{"formula": "α-cristobalite SiO2(101) slab with single (Q3) silanols at a coverage of 4.9 nm⁻²", "case": "N atom (in a molecule with no bond to the surface; bonded to 2 C and Si; accepting an H bond from O) of intact adsorbed SiMe2(NMe2)2, surface concentration Γ = 0.61 nm⁻²", "xc": "PBEsol ΔSCF on r2SCAN+rVV10 geometries", "remark": "not checked against measurements", "N 1s binding energy shift relative to N bonded to 2 C and one Si in gas-phase SiMe2(NMe2)2 [eV]": 0.73}
{"formula": "beta-Si3N4", "sg": "P63/m", "case": "interstitial Si, charge +2, atom: N with 4 Si at 1.79 to 2.06 Å, 2.1 Å from the defect", "xc": "PBEsol ΔSCF on r2SCAN geometries", "remark": "such values missed their lab check", "N 1s binding energy shift with respect to the corresponding site in the pristine bulk [eV]": 1.93, "N 1s core-level binding energy shift relative to the average over N sites in the perfect crystal [eV]": 2.03}
{"formula": "monoclinic HfO2", "sg": "P21/c", "case": "C on O's site next to N on O's site, charge +1, on the O site with 3 Hf at 2.04 to 2.14 Å, atom: N with 1 C at 1.30 Å and 3 Hf at 2.12 to 2.65 Å, part of the defect", "xc": "PBEsol ΔSCF on r2SCAN geometries", "remark": "such values missed their lab check", "N 1s core-level binding energy shift relative to substitutional N on the O site in charge state -1 [eV]": 2.46}